Relaxed structures from a DFT study of interstitial Co inside the layer in free-standing monolayer InSe

They can include metastable forms and reference structures, such as a clean host or a free molecule. Learned potentials proposed many of the starting structures, and made any amorphous part.

A slab (CoIn72Se72, charge +1, net moment 2 μB), relaxed in r2SCAN+rVV10:
145
Lattice="24.0428 0 0 -12.0214 20.8217 0 0 0 21" pbc="T T F"
Se 0.016 2.337 7.843
Se 4.02 2.32 7.823
Se 8.02 2.314 7.827
Se 12.02 2.313 7.827
Se 16.019 2.316 7.822
Se -2.005 5.783 7.827
Se 2.008 5.796 7.825
Se 6.014 5.788 7.828
Se 10.019 5.786 7.828
Se 14.024 5.786 7.829
Se 18.03 5.79 7.824
Se -4.008 9.252 7.829
Se -0.002 9.253 7.828
Se 4.007 9.258 7.826
Se 8.013 9.254 7.829
Se 12.022 9.254 7.829
Se 16.028 9.255 7.827
Se -6.011 12.723 7.828
Se -2.005 12.722 7.826
Se 2.001 12.722 7.828
Se 6.006 12.722 7.828
Se 10.015 12.716 7.823
Se 14.027 12.722 7.824
Se -8.014 16.193 7.825
Se -4.008 16.192 7.827
Se -0.003 16.192 7.828
Se 3.999 16.189 7.824
Se 7.999 16.184 7.844
Se -9.984 19.662 7.832
Se -5.997 19.662 7.824
Se -2.001 19.662 7.824
Se 1.997 19.661 7.827
Se 5.985 19.655 7.832
Se 10.036 19.687 7.837
Se 20.024 2.318 7.864
Se 12.02 16.187 7.861
In 0.09 0.042 9.064
In 4.053 0.018 9.105
In 8.027 0.003 9.104
In 12.014 0.003 9.105
In 15.994 0.015 9.107
In 19.975 0.005 9.067
In -2.002 3.491 9.114
In 2.045 3.501 9.107
In 6.028 3.48 9.105
In 10.02 3.475 9.105
In 14.013 3.477 9.105
In 17.993 3.494 9.11
In -4.012 6.945 9.106
In 0.002 6.946 9.106
In 8.019 6.941 9.106
In 12.02 6.941 9.106
In 16.023 6.946 9.105
In 4.016 6.95 9.106
In -6.011 10.41 9.105
In -2.005 10.412 9.105
In 2.002 10.409 9.105
In 6.01 10.405 9.107
In 10.017 10.399 9.107
In 14.026 10.405 9.105
In 8.011 13.845 9.109
In 12.022 13.84 9.109
In -8.011 13.874 9.104
In -4.006 13.878 9.104
In -0.004 13.878 9.105
In 3.999 13.873 9.106
In -9.997 17.343 9.111
In -6.003 17.349 9.104
In 1.993 17.347 9.105
In 5.982 17.337 9.111
In 10.001 17.316 9.066
In -2.005 17.35 9.104
Co 10.036 19.677 10.5
In 0.089 0.042 11.937
In 4.054 0.018 11.889
In 8.027 0.004 11.89
In 12.013 0.003 11.891
In 15.993 0.015 11.891
In 19.976 0.005 11.934
In -2.001 3.492 11.887
In 2.046 3.502 11.89
In 6.028 3.48 11.891
In 10.02 3.475 11.891
In 14.012 3.477 11.892
In 17.992 3.495 11.891
In -4.011 6.946 11.892
In 0.002 6.947 11.892
In 8.019 6.941 11.892
In 12.019 6.941 11.892
In 16.023 6.947 11.893
In 4.017 6.951 11.892
In -6.011 10.411 11.891
In -2.005 10.413 11.89
In 2.002 10.409 11.891
In 6.01 10.405 11.893
In 10.017 10.399 11.894
In 14.026 10.405 11.892
In 8.011 13.846 11.893
In 12.022 13.841 11.891
In -8.011 13.875 11.89
In -4.006 13.879 11.889
In -0.005 13.878 11.89
In 3.998 13.873 11.892
In -9.996 17.342 11.886
In -6.003 17.349 11.89
In 1.992 17.348 11.891
In 5.981 17.337 11.888
In 10.001 17.316 11.933
In -2.006 17.351 11.89
Se 20.024 2.318 13.136
Se 12.021 16.188 13.138
Se 0.018 2.338 13.156
Se 4.021 2.319 13.174
Se 8.019 2.314 13.169
Se 12.019 2.313 13.17
Se 16.017 2.316 13.177
Se -2.004 5.784 13.172
Se 2.009 5.796 13.173
Se 6.014 5.788 13.17
Se 10.019 5.785 13.17
Se 14.024 5.786 13.169
Se 18.03 5.791 13.175
Se -4.007 9.254 13.168
Se -0.003 9.254 13.168
Se 4.006 9.258 13.172
Se 8.013 9.253 13.171
Se 12.023 9.254 13.17
Se 16.029 9.256 13.17
Se -6.011 12.724 13.167
Se -2.006 12.723 13.168
Se 1.998 12.722 13.168
Se 6.004 12.722 13.172
Se 10.016 12.716 13.178
Se 14.029 12.722 13.173
Se -8.012 16.193 13.169
Se -4.008 16.192 13.167
Se -0.005 16.192 13.167
Se 3.997 16.189 13.174
Se 7.999 16.185 13.158
Se -9.982 19.661 13.165
Se -5.997 19.662 13.171
Se -2.002 19.662 13.17
Se 1.995 19.661 13.17
Se 5.984 19.655 13.167
Se 10.037 19.689 13.164

A slab (CoIn72Se72, charge +2, net moment 3 μB), relaxed in HSE06:
145
Lattice="24.2335 0 0 -12.1167 20.9868 0 0 0 21" pbc="T T F"
Se 4.054 2.341 7.839
Se 8.084 2.333 7.837
Se 12.113 2.333 7.837
Se 16.143 2.34 7.838
Se 0.019 2.389 7.843
Se 20.179 2.388 7.842
Se -2.018 5.841 7.845
Se 6.063 5.835 7.838
Se 10.098 5.83 7.836
Se 14.134 5.834 7.837
Se 2.028 5.853 7.833
Se 18.169 5.852 7.834
Se -4.037 9.332 7.84
Se 0 9.333 7.839
Se 4.037 9.33 7.835
Se 8.077 9.323 7.836
Se 12.12 9.323 7.837
Se 16.16 9.33 7.835
Se -6.053 12.824 7.838
Se -2.019 12.826 7.835
Se 2.016 12.825 7.837
Se 6.043 12.808 7.831
Se 10.098 12.81 7.838
Se 14.152 12.809 7.832
Se -8.068 16.319 7.843
Se -4.035 16.321 7.837
Se -0.002 16.321 7.837
Se 4.031 16.318 7.842
Se 8.039 16.28 7.839
Se 12.158 16.281 7.842
Se -10.039 19.809 7.841
Se -6.035 19.817 7.832
Se -2.019 19.818 7.833
Se 1.998 19.817 7.831
Se 6.004 19.808 7.843
Se 10.1 19.821 8.102
In 0.199 0.114 9.05
In 10.097 17.262 9.049
In 4.12 0.026 9.099
In 8.099 0.008 9.096
In 12.098 0.008 9.095
In 16.077 0.025 9.099
In 20.001 0.114 9.05
In -2.019 3.544 9.107
In 6.086 3.514 9.097
In 10.098 3.505 9.096
In 14.111 3.513 9.097
In 2.082 3.557 9.101
In 18.115 3.554 9.1
In -4.047 7.016 9.1
In 0.011 7.017 9.099
In 4.057 7.01 9.098
In 8.085 6.993 9.096
In 12.112 6.992 9.096
In 16.14 7.01 9.097
In -6.057 10.494 9.097
In -2.018 10.501 9.097
In 2.02 10.495 9.096
In 6.056 10.472 9.096
In 10.098 10.463 9.096
In 14.141 10.473 9.096
In 8.06 13.91 9.098
In 12.136 13.91 9.099
In -8.064 13.973 9.097
In -4.032 13.989 9.096
In -0.005 13.989 9.095
In 4.027 13.974 9.097
In -10.057 17.467 9.105
In -6.035 17.488 9.097
In -2.019 17.49 9.095
In 1.999 17.488 9.096
In 6.021 17.465 9.105
Co 10.103 19.821 10.534
In 4.125 0.027 11.901
In 8.1 0.009 11.898
In 12.096 0.009 11.898
In 16.073 0.026 11.901
In 0.224 0.129 11.941
In 19.974 0.128 11.94
In -2.018 3.541 11.898
In 6.088 3.515 11.9
In 10.098 3.506 11.898
In 14.109 3.515 11.899
In 2.086 3.56 11.903
In 18.112 3.558 11.902
In -4.048 7.015 11.9
In 0.011 7.016 11.9
In 4.057 7.011 11.9
In 8.086 6.993 11.898
In 12.112 6.992 11.898
In 16.139 7.01 11.9
In -6.057 10.494 11.898
In -2.019 10.5 11.897
In 2.02 10.494 11.898
In 6.056 10.472 11.898
In 10.099 10.461 11.899
In 14.141 10.471 11.899
In 8.058 13.905 11.9
In 12.137 13.907 11.901
In -8.064 13.972 11.898
In -4.032 13.988 11.896
In -0.005 13.989 11.896
In 4.028 13.974 11.898
In 10.099 17.233 11.939
In -10.06 17.467 11.896
In -6.035 17.488 11.897
In -2.019 17.49 11.896
In 1.999 17.489 11.897
In 6.021 17.469 11.896
Se 10.099 19.821 12.903
Se 4.057 2.342 13.162
Se 8.085 2.333 13.159
Se 12.111 2.333 13.158
Se 16.14 2.342 13.161
Se 0.023 2.392 13.164
Se 20.175 2.391 13.163
Se -2.018 5.84 13.155
Se 6.064 5.836 13.159
Se 10.099 5.83 13.159
Se 14.133 5.835 13.159
Se 2.03 5.856 13.169
Se 18.167 5.855 13.168
Se -4.037 9.333 13.157
Se 0 9.333 13.157
Se 4.037 9.331 13.161
Se 8.077 9.322 13.158
Se 12.12 9.322 13.159
Se 16.16 9.33 13.161
Se -6.052 12.824 13.156
Se -2.018 12.826 13.156
Se 2.015 12.825 13.155
Se 6.042 12.806 13.166
Se 10.098 12.807 13.16
Se 14.154 12.806 13.165
Se -8.068 16.318 13.152
Se -4.034 16.32 13.155
Se -0.003 16.32 13.155
Se 4.031 16.319 13.153
Se 8.037 16.276 13.161
Se 12.158 16.276 13.164
Se -10.034 19.809 13.162
Se -6.032 19.817 13.166
Se -2.019 19.818 13.16
Se 1.994 19.817 13.165
Se 5.998 19.81 13.164

A slab (CoIn72Se72, charge +1, net moment 2 μB), relaxed in HSE06:
145
Lattice="24.2335 0 0 -12.1167 20.9868 0 0 0 21" pbc="T T F"
Se 4.054 2.337 7.84
Se 8.083 2.332 7.846
Se 12.114 2.332 7.845
Se 16.143 2.335 7.839
Se -2.019 5.828 7.844
Se 2.026 5.84 7.84
Se 6.062 5.833 7.845
Se 10.098 5.831 7.844
Se 14.135 5.832 7.845
Se 18.172 5.838 7.84
Se -4.038 9.326 7.846
Se -0.001 9.326 7.846
Se 4.04 9.33 7.843
Se 8.078 9.327 7.844
Se 12.119 9.327 7.844
Se 16.157 9.329 7.844
Se -6.057 12.824 7.847
Se -2.02 12.823 7.846
Se 2.017 12.823 7.846
Se 6.055 12.822 7.842
Se 10.098 12.817 7.836
Se 14.141 12.822 7.841
Se -8.075 16.321 7.845
Se -4.038 16.321 7.848
Se -0.003 16.32 7.847
Se 4.033 16.319 7.843
Se -10.06 19.817 7.845
Se -6.044 19.818 7.844
Se -2.018 19.818 7.845
Se 2.009 19.818 7.844
Se 6.027 19.814 7.844
Se 20.18 2.341 7.871
Se 0.019 2.353 7.859
Se 8.067 16.312 7.86
Se 12.12 16.314 7.869
Se 10.108 19.845 7.85
In 0.091 0.038 9.053
In 4.085 0.017 9.103
In 8.091 0.004 9.103
In 12.108 0.003 9.102
In 16.116 0.015 9.101
In 20.12 0.016 9.057
In -2.018 3.515 9.105
In 2.062 3.528 9.102
In 6.076 3.507 9.101
In 10.099 3.503 9.102
In 14.122 3.506 9.101
In 18.135 3.524 9.103
In -4.043 7 9.1
In 0.004 7 9.1
In 4.049 7.004 9.1
In 8.083 6.996 9.101
In 12.114 6.996 9.1
In 16.149 7.002 9.1
In -6.058 10.492 9.101
In -2.019 10.494 9.102
In 2.02 10.492 9.101
In 6.059 10.488 9.1
In 10.098 10.481 9.099
In 14.138 10.487 9.1
In -8.073 13.984 9.102
In -4.036 13.988 9.103
In -0.003 13.988 9.102
In 4.033 13.983 9.101
In 8.076 13.953 9.101
In 12.119 13.951 9.102
In 10.089 17.448 9.057
In -10.076 17.48 9.105
In -6.049 17.487 9.103
In -2.02 17.488 9.103
In 2.009 17.486 9.102
In 6.034 17.478 9.105
Co 10.114 19.836 10.503
In 4.085 0.018 11.902
In 8.091 0.004 11.903
In 12.108 0.004 11.903
In 16.116 0.016 11.901
In 20.121 0.016 11.949
In -2.019 3.516 11.895
In 2.063 3.528 11.9
In 6.076 3.508 11.903
In 10.099 3.503 11.902
In 14.122 3.506 11.902
In 18.135 3.524 11.899
In -4.042 7 11.901
In 0.004 7 11.901
In 4.049 7.005 11.901
In 8.083 6.996 11.901
In 12.114 6.996 11.901
In 16.149 7.002 11.901
In -6.058 10.492 11.901
In -2.019 10.494 11.901
In 2.02 10.492 11.901
In 6.059 10.488 11.9
In 10.098 10.482 11.901
In 14.137 10.487 11.901
In -8.073 13.984 11.902
In -4.036 13.988 11.903
In -0.003 13.988 11.902
In 4.033 13.983 11.901
In 8.076 13.954 11.899
In 12.119 13.951 11.898
In 10.087 17.447 11.948
In -10.076 17.481 11.896
In -6.05 17.487 11.903
In -2.02 17.488 11.903
In 2.009 17.486 11.902
In 6.034 17.477 11.896
In 0.091 0.038 11.954
Se 20.181 2.342 13.131
Se 0.017 2.355 13.142
Se 8.065 16.311 13.144
Se 12.12 16.313 13.132
Se 4.053 2.338 13.164
Se 8.083 2.333 13.159
Se 12.114 2.332 13.159
Se 16.144 2.336 13.163
Se -2.019 5.828 13.157
Se 2.025 5.841 13.161
Se 6.062 5.834 13.158
Se 10.099 5.832 13.159
Se 14.135 5.833 13.157
Se 18.172 5.838 13.161
Se -4.038 9.326 13.156
Se 0 9.325 13.156
Se 4.04 9.331 13.158
Se 8.078 9.328 13.157
Se 12.118 9.327 13.157
Se 16.156 9.329 13.158
Se -6.058 12.824 13.157
Se -2.019 12.823 13.159
Se 2.018 12.823 13.157
Se 6.055 12.822 13.159
Se 10.097 12.817 13.164
Se 14.14 12.822 13.161
Se -8.076 16.321 13.159
Se -4.038 16.32 13.159
Se -0.002 16.32 13.158
Se 4.033 16.318 13.158
Se -10.06 19.816 13.159
Se -6.045 19.818 13.162
Se -2.018 19.818 13.161
Se 2.01 19.818 13.16
Se 6.027 19.812 13.157
Se 10.107 19.843 13.156

A slab (CoIn72Se72, net moment 1 μB), relaxed in HSE06:
145
Lattice="24.2335 0 0 -12.1167 20.9868 0 0 0 21" pbc="T T F"
Se 10.094 19.822 7.572
Se 4.046 2.335 7.83
Se 8.078 2.331 7.843
Se 12.116 2.331 7.843
Se 16.148 2.336 7.83
Se -2.02 5.822 7.836
Se 2.017 5.825 7.842
Se 6.058 5.831 7.843
Se 10.097 5.83 7.843
Se 14.136 5.831 7.843
Se 18.177 5.825 7.843
Se -4.039 9.325 7.845
Se 0 9.325 7.845
Se 4.039 9.328 7.844
Se 8.077 9.327 7.844
Se 12.118 9.327 7.843
Se 16.155 9.328 7.844
Se -6.061 12.827 7.846
Se -2.019 12.825 7.844
Se 2.023 12.827 7.846
Se 6.062 12.83 7.844
Se 10.098 12.818 7.832
Se 14.133 12.83 7.844
Se -8.085 16.328 7.838
Se -4.042 16.325 7.846
Se 0.003 16.325 7.846
Se 4.046 16.327 7.838
Se -6.064 19.821 7.843
Se -2.02 19.821 7.844
Se 2.024 19.821 7.843
Se 0.006 2.312 7.873
Se 20.188 2.313 7.873
Se 8.098 16.328 7.876
Se 12.097 16.328 7.874
Se -10.112 19.836 7.873
Se 6.072 19.836 7.874
In 10.099 17.604 9.046
In 8.176 20.931 9.046
In 12.016 20.93 9.046
In 4.041 0.014 9.098
In 8.075 -0.002 9.096
In 12.118 -0.002 9.096
In 16.152 0.014 9.098
In 2.034 3.493 9.097
In 6.059 3.498 9.095
In 10.097 3.498 9.096
In 14.134 3.499 9.095
In 18.161 3.494 9.098
In 22.214 3.492 9.101
In -4.035 6.99 9.095
In -0.004 6.989 9.095
In 4.036 6.994 9.096
In 8.078 6.996 9.097
In 12.116 6.996 9.096
In 16.158 6.995 9.096
In -6.058 10.494 9.097
In -2.019 10.493 9.097
In 2.019 10.494 9.097
In 6.058 10.496 9.096
In 10.097 10.492 9.096
In 14.136 10.496 9.097
In -8.081 13.999 9.097
In -4.04 13.992 9.097
In 0.001 13.991 9.097
In 4.043 13.998 9.097
In 8.089 13.981 9.1
In 12.106 13.982 9.1
In -6.066 17.489 9.097
In -2.02 17.489 9.097
In 2.027 17.488 9.096
In 6.064 17.493 9.103
In 14.131 17.493 9.103
Co 10.099 19.819 10.493
In 4.041 0.014 11.893
In 8.075 -0.002 11.896
In 12.119 -0.002 11.896
In 16.152 0.014 11.893
In 2.034 3.493 11.892
In 6.059 3.498 11.896
In 10.097 3.498 11.895
In 14.135 3.499 11.896
In 18.161 3.494 11.892
In 22.214 3.491 11.889
In -4.034 6.989 11.896
In -0.005 6.989 11.896
In 4.036 6.994 11.896
In 8.078 6.996 11.895
In 12.117 6.996 11.895
In 16.158 6.995 11.895
In -6.058 10.494 11.896
In -2.019 10.493 11.896
In 2.019 10.493 11.896
In 6.058 10.496 11.896
In 10.097 10.492 11.897
In 14.136 10.496 11.897
In -8.081 13.999 11.897
In -4.04 13.992 11.897
In 0.001 13.992 11.897
In 4.043 13.998 11.897
In 8.088 13.982 11.894
In 12.106 13.982 11.894
In -6.066 17.488 11.897
In -2.02 17.489 11.896
In 2.027 17.488 11.896
In 6.065 17.492 11.89
In 14.13 17.493 11.89
In 10.097 17.607 11.949
In 8.177 20.929 11.949
In 12.013 20.926 11.949
Se 0.006 2.311 13.116
Se 8.078 2.331 13.148
Se 12.116 2.331 13.148
Se 20.188 2.312 13.118
Se 2.017 5.824 13.148
Se 6.058 5.83 13.148
Se 10.097 5.83 13.149
Se 14.136 5.831 13.148
Se 18.177 5.824 13.148
Se -4.039 9.324 13.147
Se 0 9.323 13.147
Se 4.039 9.327 13.149
Se 8.077 9.327 13.149
Se 12.118 9.327 13.149
Se 16.155 9.327 13.149
Se -6.061 12.827 13.148
Se -2.019 12.825 13.15
Se 2.023 12.827 13.148
Se 6.062 12.829 13.15
Se 14.133 12.83 13.149
Se -4.042 16.325 13.148
Se 0.003 16.325 13.148
Se 8.098 16.328 13.12
Se 12.097 16.328 13.12
Se -10.112 19.836 13.119
Se -6.065 19.822 13.149
Se -2.02 19.821 13.149
Se 2.025 19.822 13.149
Se 6.072 19.836 13.119
Se 4.046 2.335 13.161
Se 16.149 2.336 13.16
Se -2.02 5.82 13.154
Se 10.097 12.817 13.162
Se -8.086 16.328 13.155
Se 4.046 16.328 13.155
Se 10.093 19.822 13.428

A slab (CoIn72Se72, net moment 1 μB), relaxed in HSE06:
145
Lattice="24.2335 0 0 -12.1167 20.9868 0 0 0 21" pbc="T T F"
Se 10.104 19.815 7.379
Se 4.059 2.343 7.618
Se 8.084 2.333 7.641
Se 12.118 2.331 7.64
Se 16.149 2.336 7.608
Se 0.027 2.431 7.58
Se 6.062 5.835 7.641
Se 10.1 5.829 7.642
Se 14.138 5.829 7.64
Se 18.177 5.829 7.629
Se -2.026 5.851 7.607
Se 2.03 5.854 7.627
Se -4.046 9.336 7.634
Se -0.004 9.336 7.63
Se 4.037 9.329 7.635
Se 8.076 9.322 7.642
Se 12.119 9.322 7.642
Se 16.154 9.327 7.638
Se -6.069 12.835 7.638
Se -2.028 12.831 7.634
Se 2.01 12.825 7.63
Se 6.042 12.805 7.628
Se 10.097 12.802 7.619
Se 14.133 12.821 7.639
Se -8.105 16.339 7.638
Se -4.052 16.328 7.637
Se -0.011 16.326 7.634
Se 4.017 16.318 7.609
Se 8.006 16.25 7.581
Se -6.056 19.826 7.639
Se -2.019 19.823 7.638
Se 2.022 19.82 7.628
Se 20.196 2.311 7.691
Se 12.1 16.298 7.66
Se -10.083 19.848 7.658
Se 6.078 19.83 7.695
In -0.028 0.098 8.73
In 9.998 17.463 8.733
In 8.169 20.936 8.848
In 4.062 0.028 8.899
In 8.082 0.001 8.896
In 16.138 0.022 8.89
In -2.009 3.536 8.886
In 2.062 3.531 8.882
In 6.069 3.504 8.893
In 10.102 3.498 8.897
In 14.14 3.496 8.889
In 18.149 3.501 8.889
In -4.04 7.002 8.884
In -0.006 7.003 8.878
In 4.045 7.005 8.896
In 8.082 6.994 8.898
In 12.119 6.992 8.897
In 16.159 6.995 8.891
In -6.064 10.501 8.89
In -2.024 10.499 8.887
In 2.016 10.495 8.887
In 6.053 10.483 8.897
In 10.097 10.482 8.894
In 14.137 10.491 8.897
In 8.071 13.938 8.883
In -4.047 13.996 8.891
In -0.007 13.993 8.887
In 4.03 13.992 8.879
In 12.105 13.957 8.9
In 16.145 14.004 8.891
In -6.075 17.491 8.891
In -2.029 17.49 8.89
In 2.013 17.488 8.884
In 6.031 17.46 8.887
In 14.112 17.504 8.913
In 0.004 20.984 8.89
Co 10.271 19.722 9.935
In 4.015 0.01 11.693
In 16.172 0.013 11.679
In -2.001 3.491 11.672
In 2.014 3.463 11.675
In 6.057 3.496 11.693
In 10.1 3.496 11.695
In 14.145 3.493 11.69
In 18.171 3.479 11.679
In -4.033 6.985 11.685
In -0.005 6.988 11.679
In 4.033 6.99 11.696
In 8.078 6.995 11.697
In 12.12 6.995 11.696
In 16.166 6.989 11.692
In -6.059 10.493 11.689
In -2.02 10.493 11.686
In 2.02 10.493 11.686
In 6.06 10.502 11.696
In 10.098 10.496 11.694
In 14.134 10.501 11.696
In -8.083 13.997 11.692
In -4.042 13.993 11.69
In 0 13.992 11.686
In 4.043 14 11.68
In 8.105 14.012 11.676
In 12.096 14.007 11.693
In -10.099 17.489 11.704
In -6.066 17.491 11.691
In -2.019 17.489 11.689
In 2.032 17.489 11.685
In 6.072 17.478 11.673
In -4.047 20.985 11.696
In 0.01 20.982 11.691
In 10.156 17.839 11.827
In 8.354 20.826 11.806
In 11.842 20.762 11.827
Se -0.008 2.247 12.857
Se 4.037 2.336 12.95
Se 8.078 2.332 12.946
Se 12.123 2.329 12.942
Se 20.211 2.283 12.853
Se -2.015 5.818 12.938
Se 2.007 5.805 12.926
Se 6.056 5.829 12.947
Se 10.099 5.828 12.949
Se 14.142 5.826 12.942
Se 18.186 5.813 12.937
Se -4.038 9.321 12.936
Se 0.001 9.321 12.933
Se 4.037 9.328 12.943
Se 8.077 9.329 12.947
Se 12.117 9.328 12.947
Se 16.156 9.326 12.942
Se -6.062 12.826 12.941
Se -2.019 12.825 12.939
Se 2.025 12.828 12.933
Se 6.073 12.848 12.928
Se 14.125 12.839 12.942
Se -4.041 16.326 12.941
Se 0.006 16.326 12.936
Se 4.051 16.325 12.94
Se 8.147 16.372 12.854
Se 12.09 16.352 12.914
Se -10.136 19.83 12.912
Se -6.076 19.824 12.942
Se -2.018 19.822 12.941
Se 2.039 19.82 12.936
Se 6.108 19.831 12.856
Se 16.16 2.33 12.954
Se 10.093 12.825 12.952
Se -8.077 16.323 12.952
Se 10.024 19.862 13.621

A slab (CoIn72Se72, net moment 3 μB), relaxed in HSE06:
145
Lattice="24.2335 0 0 -12.1167 20.9868 0 0 0 21" pbc="T T F"
Se 9.996 19.762 7.533
Se 0.015 2.349 8
Se 8.066 2.332 8.032
Se 12.107 2.331 8.015
Se 16.143 2.335 7.987
Se 20.203 2.339 8.037
Se -2.014 5.824 8.027
Se 6.053 5.82 8.032
Se 10.091 5.826 8.017
Se 14.132 5.83 8.006
Se 18.176 5.831 7.995
Se -4.036 9.327 8.005
Se 0.001 9.32 8.02
Se 4.035 9.318 8.019
Se 8.072 9.319 8.015
Se 12.115 9.324 8.006
Se 16.156 9.327 8.002
Se -6.058 12.828 8.005
Se -2.021 12.824 8.012
Se 2.015 12.818 8.012
Se 6.053 12.816 8.006
Se 10.093 12.812 7.987
Se 14.138 12.825 7.994
Se -8.08 16.331 8.026
Se -4.045 16.327 8.02
Se -0.008 16.323 8.012
Se 4.021 16.313 7.989
Se 8.061 16.297 7.994
Se 12.127 16.326 8.036
Se -10.074 19.826 8
Se -2.029 19.822 8.02
Se 2.009 19.821 8.006
Se 6.029 19.819 7.996
Se 4.026 2.325 8.077
Se 2.019 5.811 8.051
Se -6.075 19.83 8.051
In 10.077 17.605 9.081
In 8.171 20.911 9.083
In 12.037 20.94 9.098
In 18.153 3.501 9.25
In 12.109 13.969 9.249
In 6.042 17.479 9.23
In 4.017 -0.002 9.337
In 8.072 0 9.286
In 12.109 -0.001 9.268
In 16.14 0.013 9.253
In -1.992 3.491 9.284
In 2.006 3.479 9.338
In 6.055 3.496 9.302
In 10.09 3.497 9.276
In 14.13 3.498 9.258
In -4.041 6.995 9.259
In 0.003 6.993 9.286
In 4.036 6.991 9.285
In 8.073 6.989 9.275
In 12.113 6.993 9.262
In 16.157 6.995 9.253
In -6.057 10.494 9.255
In -2.019 10.491 9.265
In 2.018 10.489 9.271
In 6.054 10.487 9.267
In 10.095 10.487 9.258
In 14.136 10.494 9.253
In -4.041 13.992 9.265
In -0.003 13.99 9.265
In 4.035 13.987 9.257
In 8.08 13.971 9.253
In 16.154 13.99 9.259
In -10.09 17.516 9.283
In -6.059 17.493 9.285
In -2.024 17.49 9.272
In 2.014 17.487 9.257
Co 10.178 19.863 10.645
In 16.151 0.017 12.048
In 18.15 3.511 12.041
In 8.09 13.978 12.048
In 12.116 13.962 12.04
In 6.048 17.483 12.021
In 10.088 17.528 12.043
In 8.112 20.959 12.043
In 8.094 0 12.084
In 12.125 0 12.067
In 0.301 0.177 12.061
In -1.98 3.514 12.081
In 2.003 3.513 12.139
In 6.058 3.498 12.1
In 10.096 3.498 12.075
In 14.134 3.499 12.059
In -4.043 7.006 12.057
In 0.002 7.006 12.086
In 4.047 7.009 12.084
In 8.078 6.994 12.075
In 12.115 6.995 12.061
In 16.156 6.996 12.054
In -6.057 10.495 12.054
In -2.019 10.497 12.064
In 2.022 10.498 12.071
In 6.062 10.5 12.066
In 10.097 10.49 12.059
In 14.137 10.493 12.053
In -8.072 13.983 12.057
In -4.036 13.99 12.064
In 0.003 13.993 12.064
In 4.042 13.995 12.057
In -10.065 17.515 12.079
In -6.049 17.486 12.085
In -2.015 17.489 12.071
In 2.024 17.49 12.057
In -8.073 20.965 12.138
Se 20.187 2.31 13.236
Se 12.094 16.326 13.235
Se 8.088 2.332 13.341
Se 12.123 2.332 13.32
Se 16.155 2.336 13.318
Se 6.063 5.838 13.341
Se 10.102 5.832 13.325
Se 14.138 5.831 13.311
Se 18.174 5.829 13.311
Se -2.036 5.851 13.325
Se -4.043 9.333 13.315
Se -0.001 9.343 13.329
Se 4.047 9.347 13.33
Se 8.081 9.332 13.319
Se 12.119 9.329 13.311
Se 16.156 9.327 13.306
Se -6.056 12.819 13.315
Se -2.016 12.828 13.318
Se 2.026 12.834 13.317
Se 6.067 12.839 13.313
Se 10.1 12.822 13.317
Se 14.135 12.824 13.311
Se -8.069 16.299 13.324
Se -4.026 16.315 13.328
Se 0.011 16.325 13.317
Se 4.05 16.329 13.309
Se 8.087 16.34 13.266
Se -1.999 19.818 13.33
Se 2.037 19.821 13.313
Se 6.08 19.821 13.263
Se 10.236 19.899 13.284
Se 4.042 2.334 13.359
Se 2.03 5.87 13.352
Se -6.019 19.81 13.352
Se -0.017 2.448 13.467
Se -10.007 19.749 13.463
